Q: What does r2SCAN give for an O atom (bonded to 3 In and 1 Ga; 2.80 Å from the defect) at an O vacancy holding one H (charge +1; as H on metal; the missing O was bonded to 3 In and 1 Zn; nearest metals Zn at 2.0 Å, In at 2.0 Å, In at 2.7 Å, In at 3.1 Å and Ga at 3.3 Å) in amorphous InGaZnO4 cooled from the melt at 3 K/ps (remark: such values missed their lab check; a learned potential made the glass)?
A: The C_Q(¹⁷O) is -3.90 MHz and the quadrupolar asymmetry is 0.10.